Calculated properties

PBEsol + Landauer transport run on Σ5 (310)[001] symmetric tilt grain boundary in bcc Mo (remark: the same calculation in r2SCAN missed its lab check) finished: specific resistance = 0.636 fΩ m², mean electron reflection probability = 44.6 %, Landauer conductance per area = 0.7012 ×10¹⁵ S/m²